DFT results

At the RPBE level, the Sc adatom on the Al-terminated (100) surface of CsCl-type ScAl (ideal bulk truncation, energetically most favorable termination) (remark: not checked against measurements; its lowest form is Sc on Al's site plus Al adatom; uses lower magnetic states in which it wasn't relaxed) shows an effective formation energy E<sub>f</sub>,eff at T = 300 °C, referenced to the stoichiometric bulk of 0.55 eV.
According to LC-ωPBE-D3(BJ)/SMD//B3LYP-D4, the aqueous cleavage of the Ti-N bond of Ti(OOH)(OH)2-NHTi(OH)3 (a cluster model of titanium nitride in peroxide) by acid hydrolysis with H3O⁺ (3 additional explicit water molecules, 1 M etchant, hydrolysis) (remark: this method missed its lab check; the metal has fewer neighbors than in many solids, so may react far more easily than its film; the metal may hold too few waters; ωB97M-V's barriers on metals are below measured ones; forms with a further bridge, which can be much lower, were left out) has a Gibbs free energy barrier at 25 °C (largest rise from the reactants or any preceding minimum) of 37.9 kJ/mol and a log10 of the pseudo-first-order Eyring rate constant per bond in s⁻¹ at 25 °C and 1 mol/L etchant of 6.2.
According to HSE06 (partly with r²SCAN force constants) + T-matrix and Boltzmann transport, In<sub>Al</sub> in zinc blende AlAs (neutral defects at 1e20 cm⁻³) (remark: the same calculation in r2SCAN missed its lab check) has a lattice thermal conductivity at 300 K with a boundary scattering length of 20 nm of 7.60 W/m·K, a lattice thermal conductivity at 300 K with a boundary scattering length of 100 nm of 16.2 W/m·K and a lattice thermal conductivity at 300 K with a boundary scattering length of 1000 nm of 27.8 W/m·K.
At the B2GP-PLYP-D3(BJ)//ωB97X-D3(BJ) level, gaseous AlH2(NHtBu) (name: (tert-butylamido)dihydridoaluminium) (remark: not checked against measurements; the ion is at best metastable) shows an electron affinity (adiabatic) of -0.18 eV and a VDE of the anion of 0.54 eV.
According to r²SCAN+rVV10, a vacuum-separated HfO<sub>2</sub> (001) slab containing 6 cation planes and constructed from the non-centrosymmetric orthorhombic structure (space group Pca2_1) (polar c axis, 1×2 cell, 2 OH⁻ on the P+ face and 2 H⁺ on the P− face, 1 Mg_Hf + 1 V_O per 52 Å² cell, Mg in the outermost cation layer of the P+ face) (remark: not checked against measurements) has an effective coordination number averaged over Mg sites of 4.5, an avg. bond length (Mg) of 2.021 angstrom, an average net Bader charge per Mg atom of 1.69 e, a shortest Mg–V_O distance of 2.30 angstrom and an average change in bond vectors far from the dopants of 0.01 angstrom.
At the PBEsol level, the band of the C-H stretch of CH bonded to three Si (2 modes per cell) at the reacting site before the step H* + H* → H2(g) (at two neighbouring atoms of a step's edge (C-H and C-H); with very narrow terraces) on H/4H-SiC(0001) with bilayer steps (in-plane cell area of 2.6 nm²) (remark: not checked against measurements) shows an I<sub>IR</sub> per cell (E ⊥ surface) of 0.0 km/mol.
According to BEEF-vdW on rescaled rev-vdW-DF2 geometries, S at a subsurface interstitial site of the Al/Ir-terminated IrAl(110) surface (most stable subsurface site at depths of 2.15 to 4.3 Å, 2.0 S per nm²) (remark: the same calculation in rev-vdW-DF2 missed its lab check on pure metals; a whole plane shifted sideways, so it may depend on the slab's size) has an energy of absorption of sulfur with respect to gaseous H<sub>2</sub>S minus H<sub>2</sub> (negative when exothermic) of 5.40 eV and an energy relative to adsorbed S of 6.79 eV.
According to HSE06 on r²SCAN geometries, an In atom (bonded to 6 O; 3.35 Å from the defect) at interstitial H (charge +1; as a hydroxyl; nearest metals In at 2.6 Å, In at 2.6 Å, Ga at 2.7 Å, In at 3.1 Å and Zn at 3.2 Å) in non-crystalline In–Ga–Zn oxide with [In]:[Ga]:[Zn] = 10:1:1 (remark: such values missed their lab check, which had only other elements; a learned potential made the glass) has an indium-115 quadrupolar coupling C_Q of 172 MHz.
According to r²SCAN + Landauer transport, Co at the Σ5 (210)[001] symmetric tilt grain boundary in fcc Ir (substituting for Ir, 6.05 solute atoms per nm²) (remark: this method missed its lab check on pure metals' clean boundaries; the functionals differ widely on the added resistance; what a magnetic solute adds depends strongly on the functional; may not be converged) has a spin-resolved specific resistance (spin up) of 1.61 fΩ m² and a spin-down resistance-area product of 1.55 fΩ m².
At the r²SCAN level, H at a vacancy trap on the Ti sublattice of TiB<sub>2</sub> (space group P6/mmm) (H adjacent to 1 B) (remark: rough, from a coarse k-mesh) shows a defect relaxation volume of -1.4 Å^3.
According to rev-vdW-DF2, CH<sub>3</sub>C(CH<sub>3</sub>)N on Si-terminated NiSi<sub>2</sub>(111) has a net atoms-in-molecules (AIM) charge of the adsorbate of -0.74 e, an adsorption-induced work function shift Δφ for a surface area of 1.15 nm² per adsorbate of -0.66 eV and a largest harmonic frequency of the adsorbed species of 3057 cm⁻¹.
According to rev-vdW-DF2, an ordered monolayer of the carboxylic acid C5H10O2 (R-COOH → RCOO* + H*, R = butyl, H* on a surface anion) on TiO<sub>2</sub>(101) (anatase, clean surface) (2.58 molecules/nm², 1 per cell) has a number of gauche defects in the tails of 0 per cell, an avg. no. of bonds to substrate of 2 per molecule and an average adsorbate–substrate bond length d(O–Ti) of 2.08 angstrom.
At the ωB97M-V//ωB97X-D3(BJ) level, the gas-phase dissociative electron attachment e⁻ + C2F5 → CF3 + CF2⁻ (parent molecule: pentafluoroethyl radical) (remark: not checked against measurements) shows an E<sub>th</sub> (thermochemical, 0 K) of 2.23 eV.
According to r²SCAN-D4//ωB97X-D3(BJ), the gas-phase dissociative electron attachment e⁻ + Bi(NMe2) → Bi⁻ + NMe2 (remark: not checked against measurements; a ground state's spin is unsure) has an E<sub>th</sub> (thermochemical, 0 K) of 0.32 eV.
According to HSE06 on r²SCAN geometries, the twin-like I3 (T2) stacking fault on (0001) planes in GaN (space group P6<sub>3</sub>mc) (periodic images 52 Å apart) has a theoretical reference band gap, defect-free bulk of 3.214 eV.
At the B2GP-PLYP-D3(BJ)//ωB97X-D3(BJ) level, gaseous Zr(NMe2)4 (name: tetrakis(dimethylamido)zirconium (TDMAZ)) (remark: not checked against measurements) shows a vertical IP of 7.30 eV and an adiabatic IE of 6.74 eV.